Crystal; System; Functional; Remark; Reaction energy with each species adsorbed separately [eV]
N2O* → N2* + O* on Ru(0001) with 3.1 Me-amd per nm²; 1.59 nm² cell, Me-amd: N,N'-dimethylacetamidinate; r2SCAN+rVV10//rev-vdW-DF2; not checked against measurements; -2.98